{"compound": "MgHg3S2Se2", "space_group": "R3m", "method": "r2SCAN+SOC", "N(E) within ~0.2 eV of EF [states/eV per atom]": 0.389}